We ran HSE06 on r2SCAN geometries on a Ga atom (bonded to 4 O; 3.81 Å from the defect) at an O vacancy holding one H (charge +1; as H on metal; the missing O was bonded to 2 In and 2 Zn; nearest metals Zn at 1.7 Å, Zn at 2.0 Å, In at 2.1 Å, In at 3.0 Å and In at 3.5 Å) in amorphous InGaZnO4 cooled from the melt at 270 K/ps (remark: such values missed their lab check; a learned potential made the glass) and found that its NQCC C_Q for Ga-71 is -19.3 MHz.